Compound  Symmetry  Case  Functional  Remark  Result
amorphous oxide with a metal composition of In:Ga:Zn = 1:4:1  -  O atom (bonded to 3 Ga; 3.96 Å from the defect) at an O vacancy (charge 0; the missing O was bonded to 1 In and 2 Ga; nearest metals Ga at 1.3 Å, Ga at 1.7 Å, In at 2.5 Å, Ga at 3.1 Å and Ga at 3.4 Å)  r2SCAN meta-GGA  not checked against measurements; a learned potential made the glass; with the core hole its sign may differ  initial-state O 1s core-level shift (CLS) from the mean O binding energy in the defect-free film -0.41 eV; O 1s BE shift (initial state only, same atom, defective minus pristine) -0.07 eV
CCHCHC* dissociation into CHCHC* and C* on Ir(211)  -  -  RPBE//rev-vdW-DF2  a much lower path may exist  forward activation barrier from the adsorbed reactant 1.25 eV
N_S in free-standing monolayer Janus 2H-WSSe  -  -  HSE06 hybrid DFT  not checked against measurements  formation energy in the neutral charge state with gas-phase N2 and α-S as references 2.14 eV
W  Im-3m, #229  under a constant hydrostatic tension of 2 GPa, in tension along [100], other stresses relaxed, stress and strain counted from the hydrostatic state  r2SCAN meta-GGA  -  relative change in volume ΔV/V0 under 15% tensile strain 5.2 %; relative change in volume ΔV/V0 under 17.5% tensile strain 5.5 %; relative change in volume ΔV/V0 under 20% tensile strain 5.4 %
gadolinium-doped ZrO2, antipolar orthorhombic phase (Pbca), 6.25% of cation sites doped, 1.56% of oxygen sites vacant as compensation  -  clamped to the polar phase's (111) plane at +2% biaxial strain, in its own lowest orientation, one quasi-random Zr30Gd2O63 cell  r2SCAN meta-GGA  not checked against measurements  energy difference from the polar Pca2_1 film, E − E_film(Pca2_1) -1.0 meV per formula unit
an isolated pair of neutral Al and Sc atoms  -  lowest electronic state found, head-on collision, by centre-of-mass energy  scalar-relativistic LDA  not checked against measurements  minimum interatomic separation R_min in a collision at 1 eV 1.872 Å; minimum interatomic separation R_min in a collision at 3 eV 1.710 Å; minimum interatomic separation R_min in a collision at 10 eV 1.446 Å; minimum interatomic separation R_min in a collision at 30 eV 1.198 Å; minimum interatomic separation R_min in a collision at 100 eV 0.923 Å; minimum interatomic separation R_min in a collision at 300 eV 0.644 Å
a free-standing (001) film of 2 cation layers cut from polar orthorhombic (Pca21) HfO2  -  polar axis c, with 2 H2O taken up on each face per 26 Å² cell, faces named by its polarization as cut  r2SCAN on r2SCAN+rVV10 geometries  not checked against measurements; the film left that phase as it relaxed, and what it became depends on the search  slab energy in excess of the bulk crystal and free H2O at 0 K, divided by the total area of both surfaces -0.228 J/m²; excess energy over the bulk monoclinic (P21/c) polymorph and free H2O molecules at 0 K -124.7 meV per cation
amorphous oxide with a metal composition of In:Ga:Zn = 2:2:1  -  Zn atom (bonded to 4 O; 2.75 Å from the defect) at interstitial H (charge -1; as H on metal; nearest metals Ga at 1.7 Å, Zn at 1.8 Å, Zn at 2.7 Å, Ga at 3.0 Å and Ga at 3.1 Å)  r2SCAN meta-GGA  such values missed their lab check; a learned potential made the glass; usually not the lowest form at this charge; the sign means little, as η is near 1  electric quadrupole interaction constant C_Q(⁶⁷Zn) -15.9 MHz; EFG tensor asymmetry 0.94
amorphous In-Ga oxide (In:Ga = 3:1)  -  O atom (bonded to 2 Ga; to 1 In and 2 Ga without the defect; 2.47 Å from the defect) at an O vacancy (charge 0; the missing O was bonded to 1 In and 2 Ga; nearest metals Ga at 2.0 Å, In at 2.0 Å, Ga at 2.7 Å, Ga at 3.2 Å and In at 3.5 Å)  LAK on r2SCAN geometries  such values missed their lab check; a learned potential made the glass  ¹⁷O quadrupolar coupling constant C_Q -4.30 MHz
gaseous SnOF  -  name: fluorooxotin  CCSD(T)//ωB97X-D3(BJ)  not checked against measurements; a ground state's spin is unsure  adiabatic IE 9.92 eV
CO adsorbed on N-terminated ε-TaN(10-11)  -  -  optB88-vdW//rev-vdW-DF2  the same calculation in rev-vdW-DF2 missed its lab check on binding energies  harmonic Gibbs free energy of adsorption at 10 Pa and 200 °C -0.69 eV; harmonic Gibbs free energy of adsorption at 10 Pa and 300 °C -0.44 eV; harmonic Gibbs free energy of adsorption at 10 Pa and 400 °C -0.18 eV
H interstitial near the amorphous HfO2/amorphous Al2O3 interface  -  2.3 Å into the amorphous HfO2 from interface 2, bonded to 1 O at charge +1, bonded to 2 Hf at charge -1  HISS  one site in one model; a metastable level in HSE06; the H stays a proton, with its electrons on the stack's own atoms; the same calculation in HSE06 missed its lab check  defect level (+1/0) above EV of a-HfO2 5.69 eV
amorphous TiO2 with 4.1 OH per nm²  -  reaction O-H* + MoO2Br2 → O-MoO2Br* + HBr, 1.46 nm² cell, gas at 10 Pa  transition-state theory on HSE06-D3(BJ)//r2SCAN+rVV10  r2SCAN+rVV10 missed its lab check on sticking probabilities; a higher saddle may lie on the way; a lower path may exist; one patch of a glass that a learned potential made  log10 of the net rate per site in s⁻¹ at 150 °C, ignoring competing reactions 4.2; log10 of the net rate per site in s⁻¹ at 250 °C, ignoring competing reactions 4.1; log10 of the net rate per site in s⁻¹ at 350 °C, ignoring competing reactions 4.1; log10 of the net rate per site in s⁻¹ at 450 °C, ignoring competing reactions 4.1
gaseous MoCl4(NEtMe)⁺  -  singlet, cation of: tetrachloro(ethylmethylamido)molybdenum  ωB97X-D3(BJ)  the ion is at best metastable  center-to-ligand d_min(Mo–Cl) 2.200 Å; max. central atom-ligand distance d(Mo-Cl) 2.274 Å; Mo–N separation 1.806 Å; smallest ∠(Cl–Mo–Cl) 87 deg; max. bond angle Cl-Mo-Cl 175 deg; minimum bond angle θ(Cl–Mo–N) 92 deg
amorphous oxide with a metal composition of In:Ga:Zn = 3:1:1  -  O atom (bonded to 3 In and 1 Ga; 2.86 Å from the defect) at interstitial H (charge -1; as H on metal; nearest metals In at 1.8 Å, In at 2.2 Å, Ga at 2.6 Å, In at 2.8 Å and In at 3.4 Å)  r2SCAN meta-GGA  not checked against measurements; a learned potential made the glass; usually not the lowest form at this charge; includes a lasting rearrangement of the glass; without the cell's charged background, about 0.2 eV higher per unit of positive charge; with the core hole its sign may differ  initial-state O 1s core-level shift (CLS) from the mean O binding energy in the defect-free film 0.71 eV; O 1s BE shift (initial state only, same atom, defective minus pristine) 0.16 eV
gallium arsenide GaAs  -  Fe at an interstitial site (Fe_i)  r2SCAN with HSE06 band edges  a lower state may be missing; spin-orbit coupling matters here, and is left out; less sure for a partly filled d or f shell  charge-state transition level (+/0) referenced to the VBM 1.03 eV; charge-state transition level (+/0) under the CBM 0.33 eV